| formula | space group | case | functional | remark | result |
|---|---|---|---|---|---|
| bare Pt(111) surface | - | F atom (bonded to Pt of the surface; F-surface Pt 1.95 Å) of reacted ClF3 (split into ClF (on Pt) and 2 × F (on Pt)), coverage 0.94 per nm² | PBEsol ΔSCF on r2SCAN+rVV10 geometries | not checked against measurements; other products may be lower | ΔE_B(F 1s) + Φ(adsorbate-free surface), relative to the average over 3 F bonded to Cl in gaseous ClF₃ -5.82 eV |
| zirconium(IV) silicate | No. 141 | N_O–F_O pair, charge 0, atom: F with 1 Si at 1.71 Å and 2 Zr at 2.24 to 2.59 Å, part of the defect | PBEsol ΔSCF on r2SCAN geometries | such values missed their lab check, which had only other elements | F 1s binding energy minus that of fluorine substituting for oxygen in charge state +1 -0.83 eV |
| bare TiO₂ anatase (101) surface | - | F atom (bonded to Ti of the surface) of reacted ClF3 (split into ClF2 (on O) and F (on Ti)), coverage 0.86 per nm² | r2SCAN ΔSCF on r2SCAN+rVV10 geometries | not checked against measurements; other products may be lower | F 1s core-level shift vs. the mean of the 3 F atoms bonded to Cl in gas-phase ClF₃ -3.78 eV; initial-state contribution to the F 1s core-level shift relative to F bonded to Cl in gaseous ClF₃, a mean over 3 such atoms -1.83 eV; screening contribution to the F 1s CLS with respect to F bonded to Cl in ClF₃(g), averaged over 3 such reference atoms -1.95 eV |
| amorphous HfO₂ surface at a coverage of 6.7 OH per nm² | - | F atom (bonded to Ti; accepting an H bond from O; one of 3 alike) of intact adsorbed TiF4, coverage 0.84 per nm² | HSE06 ΔSCF on r2SCAN+rVV10 geometries | not checked against measurements; one small patch, and a learned potential made the glass; partly dissociated, with a bond stretched by over 18%; a bond of the surface opens | F 1s XPS chemical shift referenced to the F atom bonded to Ti in the free TiF₄ molecule -3.39 eV |
| 0.5 ML O(3-fold hollow)/W(110)-(2×1) | - | F atom (in F5Mo; bonded to Mo, and to W of the surface; one of 2 alike) of reacted MoF6 (split into F5Mo (on O and W) and F (on W)), coverage 0.88 per nm² | r2SCAN ΔSCF on r2SCAN+rVV10 geometries | not checked against measurements; other products may be lower | BE(F 1s) + Φ(adsorbate-free surface) − BE(F 1s, F bonded to Mo in MoF₆ gas) -3.55 eV; F 1s BE shift, initial-state part (adsorbate-free surface WF added, reference: F bonded to Mo in gas-phase MoF₆) -0.96 eV; F 1s BE shift due to final-state effects, referenced to F bound to Mo in MoF₆ vapor (WF of the adsorbate-free surface added to the BE) -2.59 eV |
| clean m-ZrO₂(1̄11) | - | F atom (bonded to Xe, and to Zr of the surface) of intact adsorbed XeF2, coverage 0.75 per nm² | PBEsol ΔSCF on r2SCAN+rVV10 geometries | not checked against measurements; at best metastable, as a reacted form is lower; less sure, as electrons probably drifted into a level that the hole pulls down | F 1s XPS chemical shift referenced to the F atom bonded to Xe in the free XeF₂ molecule -1.04 eV |
| bare Si0.5Ge0.5(100), with buckled dimers (p(2×2)) | - | F atom (bonded to Ge of the surface) of reacted NF3 (split into FN (on Ge and Si), F (on Si) and F (on Ge)), coverage 0.82 per nm² | PBEsol ΔSCF on r2SCAN+rVV10 geometries | not checked against measurements; one random arrangement of the alloy; other products may be lower | F 1s XPS chemical shift referenced to the F atom bonded to N in the free NF₃ molecule -5.62 eV |
| clean In₂O₃(111) (bixbyite, space group Ia-3) | - | F atom (in F5Mo; bonded to Mo, and to In of the surface; F-Mo 1.93 Å, F-surface In 2.30 Å; one of 2 alike) of reacted MoF6 (split into F5MoO (with O from the slab, on In) and F (on In)), coverage 0.56 per nm² | PBEsol ΔSCF on r2SCAN+rVV10 geometries | not checked against measurements; other products may be lower; less sure, as electrons probably drifted into a level that the hole pulls down | F 1s XPS chemical shift referenced to the F atom bonded to Mo in the free MoF₆ molecule -2.07 eV |
| clean TiN(100) | - | F atom (bonded to C, and to Ti of the surface; one of 2 alike) of intact adsorbed hexafluorobutadiene, coverage 0.86 per nm² | r2SCAN ΔSCF on r2SCAN+rVV10 geometries | not checked against measurements; partly dissociated, with a bond stretched by over 18%; at best metastable, as a reacted form is lower | core-level F 1s binding-energy shift (relative to F bonded to C in gaseous C4F6, which has several such atoms, after adding the adsorbate-free surface's work function) -6.58 eV; initial-state part of the F 1s shift (relative to F bonded to C in gaseous C4F6, which has several such atoms, after adding the adsorbate-free surface's work function) -3.10 eV; final-state (screening) part of the F 1s shift (relative to F bonded to C in gaseous C4F6, which has several such atoms, after adding the adsorbate-free surface's work function) -3.48 eV |
| clean InP(110) | - | F atom (bonded to In of the surface; one of 2 alike) of reacted SF6 (split into F3S (with no bond to the surface), 2 × F (on In) and F (on P)), coverage 0.68 per nm² | HSE06 ΔSCF on r2SCAN+rVV10 geometries | not checked against measurements; other products may be lower | F 1s XPS chemical shift referenced to the F atom bonded to S in the free SF₆ molecule -6.06 eV |
| α-cristobalite SiO₂(101) slab terminated by 2.4 Me3SiO and 2.4 OH groups per nm² of surface | - | F atom (bonded to Ti; one of 4 alike) of intact adsorbed TiF4, coverage 0.61 per nm² | HSE06 ΔSCF on r2SCAN+rVV10 geometries | not checked against measurements; one of several forms of this termination | F 1s XPS chemical shift referenced to the F atom bonded to Ti in the free TiF₄ molecule -2.33 eV |